According to DFT (LDA), a sheet of CoIrCl6 (+2.25% biaxial strain in its plane) has a valence band maximum below the vacuum level of 6.41 eV. According to DFT (LDA), ZrSeTe in R3m, rhombohedral (remark: doubtful) has a DOS within ~0.2 eV of EF of 0.332 states/eV per atom. At the DFT-PBEsol level, BaSrTi₂O₆ in I4mm, tetragonal (+1% [100] uniaxial strain) shows a cell volume per atom of 12.4 Å³ per atom. At the WC level, CoNi3Ge2Si2 in Pm (remark: doubtful: it includes the strain energy of another functional's geometry) shows a heat of formation of -0.44 eV atom⁻¹. According to GFN1-xTB (tight binding), Mo₄S₃Se₄Te in Cm, monoclinic (uniaxial ε_[010] = +1.6%, ε⊥ = 0) has an electron effective mass of 0.78 mₑ. At the DFT-PBE level, La₄Y₂O₉ in C2/m, monoclinic (under biaxial strain of +1% in the (001) plane) (remark: doubtful) shows an electron effective mass of 1.36 mₑ. At the DFT-PBE level, AgCoO₂ in P4/mmm, tetragonal (remark: not the ground state) shows a cell volume per atom of 11.5 Å³ per atom. At the GFN1-xTB (tight binding) level, luzonite-type Ga₀.₇₅In₀.₂₅N shows a shear modulus (VRH average) of 45.22 GPa, an aggregate Young's modulus Y (VRH) of 116.8 GPa, a single-crystal elastic constant C11 of 134.7 GPa, a single-crystal elastic constant C12 of 72.41 GPa, a single-crystal elastic constant C44 of 58.09 GPa and a Voigt-Reuss-Hill Poisson ratio ν_VRH of 0.291. According to DFT-PBE, BaCaCd₂O₄ in P4/mmm, tetragonal has a heat of formation of -1.68 eV atom⁻¹. At the PET-OMAD-S+D3(BJ) (machine-learned potential) level, CuAlSi₂N₄ in I4̄, tetragonal shows a heat of formation of -1.11 eV atom⁻¹. According to DFT (LDA), K2AgInCl6 in Fm-3m has a theoretical minimum direct energy gap of 0.662 eV. According to PET-OMat-S (machine-learned potential), VAl in P-6m2 (+4.5% biaxial strain in the (0001) plane) has a lowest zone-centre optic mode frequency (negative when imaginary) of 190.0 cm⁻¹. At the DFT-PBE level, cubic GeTe in Fm3̄m, cubic shows a heat of formation of -0.07 eV atom⁻¹. When GeTe (R3m) is measured, the formation enthalpy is -7.8 kcal/mol (298 K). According to rVV10, HfSe₂ in P6₃/mmc, hexagonal (remark: doubtful: it includes the strain energy of another functional's geometry) has an energy difference ΔE with respect to the octahedral 1T phase of 181.4 meV/atom. At the PET-OMAD-S (machine-learned potential) level, hexagonal perovskite CsMgCl₃ (under biaxial strain of -3% in the (0001) plane) shows an elastic strain energy of 6.609 meV/atom and a mean in-plane normal stress in the tension-positive convention of -1.415 GPa. At the DFT-PBE level, HfZrCN in R3m, rhombohedral ((0001)-plane biaxial strain: -2.4%, cell clamped out of plane) shows a DOS within ~0.2 eV of EF of 0.231 states/eV per atom and a ⟨vF⟩ of 8.798 10⁵ m/s. At the GW (G0W0 from LDA) level, MoSeTe in P-3m1 (remark: doubtful) shows a theoretical electronic band gap of 0.60 eV. According to PET-OMat-S (machine-learned potential), NbNiAl₂ in I4̄m2, tetragonal has an incompressibility of 135 GPa. According to DFT-PBEsol, InGaAl₂N₄ in P3m1, trigonal (under biaxial strain of +2% in the (112̄0) plane) has an electron effective mass of 0.20 mₑ. According to DFT-r2SCAN, Al4AsPS3 in P-6m2 has a heat of formation of -0.56 eV atom⁻¹. At the DFT-PBE level, Pt₄Co₂Ge₃ in Amm2, orthorhombic (under biaxial strain of +0.5% in the (001) plane) shows a cell volume per atom of 14.6 Å³ per atom. At the PET-OMat-S (machine-learned potential) level, TiAgGa₂ in Fm3̄m, cubic shows an incompressibility of 88 GPa. At the DFT (LDA) level, an ultrathin sheet of AsCl₃ shows a valence band maximum below the vacuum level of 7.43 eV. According to TPSS, Ti3VO8 in Cmmm (+1.2% biaxial strain in the (001) plane) has a highest spin moment of any atom of 0.865 Bohr magnetons.